First-principles data

According to PBE+U, L21 TmCu2In has a magnetic moment per atom of 0.38 Bohr magnetons per atom.
According to DFT (PBE), HfCoAl [Amm2] has a magnetic moment per atom of 0.00 Bohr magnetons per atom.